NiTiZr$_{2}$ [#99] | r²SCAN | 4d orbital population per Zr atom (occupied states): 3.2 | Zr 4d-band center vs. E$_{F}$ (occupied states): -1.42 eV | 3d orbital population per Ti atom (occupied states): 2.9 | Ti 3d-band center vs. E$_{F}$ (occupied states): -1.62 eV | 3d orbital population per Ni atom (occupied states): 8.8 | Ni 3d-band center vs. E$_{F}$ (occupied states): -2.23 eV
Pd$_{2}$RhTi [#123] | r²SCAN | 3d orbital population per Ti atom (occupied states): 2.7 | Ti 3d-band center vs. E$_{F}$ (occupied states): -2.43 eV | 4d orbital population per Rh atom (occupied states): 8.3 | Rh 4d-band center vs. E$_{F}$ (occupied states): -2.43 eV | 4d orbital population per Pd atom (occupied states): 9.2 | Pd 4d-band center vs. E$_{F}$ (occupied states): -3.36 eV